First-principles data

compound & symmetry & functional & average distance from As to its 4 nearest neighbors [Å] & average distance from Sb to its 4 nearest neighbors [Å] \\
\hline
Ga$_{4}$In$_{6}$P$_{6}$Sb$_{3}$As & Pm & PBE & 2.646 & 2.694 \\